Calculated properties

Calculations on Lu3Sc3In2O in Fmm2 with PBEsol yield a volume of 21 Å³ per atom.

With SevenNet-l3i5 (machine-learned potential), we obtain for yttrium scandate in Pnma a volume of 13 Å³ per atom.